## monoclinic HfO2 in P21/c, S on O's site next to interstitial H, on the O site with 3 Hf neighbours at a mean 2.08 Å, net spin 1 μB at charge 0 and 0 μB at charge -1
r2SCAN + one-dimensional multiphonon theory with HSE06 coupling results
remark: one charge is never the lowest (negative U); depends on where the coupling is taken; such values missed their lab check badly, and real capture can be far faster
electron trapping cross-section at 300 K, direct multiphonon mechanism, trap charge 0 before capture: 2e-15 cm²